First-principles data

## gas-phase reaction B(NHMe)3 → BH(NHMe)2 + HN=CH2
CCSD(T)//PBE0-D3(BJ) results
remark: not checked against measurements
reaction enthalpy at 298 K: 169.9 kJ mol⁻¹

## gas-phase reaction Al(CH3CH(CH2)CH3)2(N(CH3)2) → Al(CH3CH(CH2)CH2)(CH3CH(CH2)CH3) + HN(CH3)2
r2SCAN+rVV10//PBE0-D3(BJ) results
remark: not checked against measurements
reaction enthalpy at 298 K: 193.2 kJ mol⁻¹

## gas-phase reaction Al(NEtMe)3 + NH3 → Al(NH2)(NEtMe)2 + HNEtMe
PBE0-D3(BJ) results
remark: not checked against measurements
reaction enthalpy at 298 K: -4.8 kJ mol⁻¹
entropy change of the reaction at 298 K and 1 bar: 42 J/(mol K)

## gas-phase reaction CH3CHNC(CH3)NC(CH2)CH3 → CH3CHNCNC(CH2)CH3 + CH3
PBE0-D3(BJ) results
remark: not checked against measurements
reaction enthalpy at 298 K: 316.9 kJ mol⁻¹
Δ_rS(298 K, 1 bar): 178 J/(mol K)